DFT results

crystal & symmetry & case & functional & remark & result \\
\hline
Zn in place of one Ti atom 4.2 Å below the Si-terminated C49-TiSi2(021) surface & - & axes a < c < b & RPBE on rescaled rev-vdW-DF2 geometries & the same calculation in rev-vdW-DF2 missed its lab check on pure metals; the real surface would probably be partly covered by its own adatoms & substitution energy of Zn for Ti relative to bulk Zn and bulk Ti 3.88 eV \\
ZrN (zirconium nitride) & Fm-3m, cubic & phosphorus trapped by the nitrogen vacancy, P uptake from PH3 with H2 evolution, at a site bordered by 6 Zr, counting the cost of creating the vacancy by moving one N to its elemental phase & DFT (r2SCAN) & not checked against measurements & solution energy E_sol excluding zero-point energy 3.35 eV; ZPE-corrected solution energy 3.19 eV \\
C(100)-(2×1):H diamond, one H per dimer atom, loaded with 1.0 adsorbed HCl per nm² & - & removal of one surface atom as CH2(g), 1.01 nm² surface cell & r²SCAN+rVV10 & not checked against measurements; a rebuilt layer, which a real surface needn't reach; an upper bound & lowest removal energy found among the sites, with any ligands supplied by the surface 5.92 eV \\
bare monoclinic HfO2(001) & - & surface Hf atom (bonded to 4 O, and to C of the adsorbate; 0.8 Å below the adsorbate-free surface's top heavy atom) beside reacted AlEt3 (split into C4H10Al (on Hf and O) and C2H5 (on Hf)), coverage 0.95 per nm² & PBEsol ΔSCF on r²SCAN+rVV10 geometries & its lab check passed, but had no case like this; the surface is metastable, as it has a lower form; other products may be lower; less sure for a transition metal in a compound & Hf 4f7/2 binding energy shift relative to the substrate peak -0.27 eV \\
fluorinated bixbyite In2O3(111), with 3.4 bridging F per nm² & - & Mo atom (in F5Mo; bonded to 5 F, and to O of the surface) of reacted MoF6 (split into F5MoO (with O from the slab, on In) and F (on In)), coverage 0.56 per nm² & PBEsol ΔSCF on r²SCAN+rVV10 geometries & its lab check passed, but had no case like this; its calibration, in a metal, may not carry over; other products may be lower; less sure, as electrons probably drifted into a level that the hole pulls down; functionals disagree widely; less sure for a transition metal in a compound & Mo 3d5/2 binding energy (referenced to the vacuum level of the adsorbate-free surface, calibrated to one measured line) 238.80 eV \\
bulk ZnSe (F-43m) in which Ga substitutes for 6.25% of the Zn (N_Ga = 1.4×10²¹ cm⁻³) & - & neutral dopants arranged periodically, fixed undoped r2SCAN cell, without spin-orbit interaction & HSE06 on r²SCAN geometries & not checked against measurements & calculated band gap Eg of the undoped host 2.377 eV \\
the aqueous cleavage of the Si-C bond of Si(OH)3-CH3 (a cluster model of a low-k organosilicate) by HF & - & 2 further explicit waters, etchant at 1 mol/L, a second alternative to the lowest path found, dissociative path & ωB97M-V/C-PCM//B3LYP-D4 & this method missed its lab check; rough, as a constrained structure stands in for a saddle & largest free energy barrier at 25 °C measured from the reactants or any preceding minimum 195.7 kJ/mol \\
a-GaZnO (Ga:Zn = 1:5) & - & O atom (bonded to 4 Zn at 1.93 to 2.15 Å) (the lower in coupling of 2 such), pristine, quenched model 5 & DFT (r2SCAN) & such values missed their lab check; a learned potential made the glass & C_Q(¹⁷O) -3.03 MHz; asymmetry parameter η of the electric field gradient tensor 0.64 \\
p(2×2)-O on Ir(111) at a quarter monolayer in fcc hollows & - & band of the rock of CH2 bonded to C and Ir (mixed with the skeletal bend at C bonded to three C and Pt; one mode per cell) at the reacting site after the step Pt(MeCp)Me3 → C9H15Pt* + H* (Pt(MeCp)Me3 dissociates at a C-H bond of the ring's methyl), cell area 1.0 nm² & rev-vdW-DF2 & not checked against measurements; the product may have lower forms; less sure, as it couples to atoms that were held & infrared intensity per cell for polarization perpendicular to the surface 0.1 km/mol \\
a-InZnO (In:Zn = 5:1) & - & O atom (bonded to 4 In; 2.88 Å from the defect) at an O vacancy holding two H (charge 0; as two H on metals; the missing O was bonded to 3 In; nearest metals In at 1.8 Å, In at 2.3 Å, In at 2.4 Å, In at 3.1 Å and In at 3.3 Å) & DFT (r2SCAN) & not checked against measurements; a learned potential made the glass; with the core hole its sign may differ & O 1s binding energy shift in the initial-state approximation, relative to the O mean in the pristine film 0.18 eV; change in the atom's initial-state O 1s binding energy on introducing the defect 0.02 eV \\
Mo(110) (clean) & - & band of the N-C stretch of CH3 bonded to N (one mode per cell) at the reacting site after the step NMe2* → NMe* + CH3* (earlier: NMe2 is adsorbed alone), cell area 1.1 nm² & DFT-PBEsol & such values missed their lab check in r2SCAN+rVV10; the product may have lower forms & harmonic vibrational frequency 1082 cm-1 \\
C2H5(ads) → CH3CH(ads) + H(ads) on HfN(100) with mixed Hf/N termination & - & - & r²SCAN+rVV10//rev-vdW-DF2 & the same calculation in rev-vdW-DF2 missed its lab check & activation energy from the adsorbed reactant 1.49 eV \\